{"compound": "orthorhombic iridium monosilicide", "method": "PW91", "electronic density of states near the Fermi level (within about 0.2 eV) [states/eV per atom]": 0.400}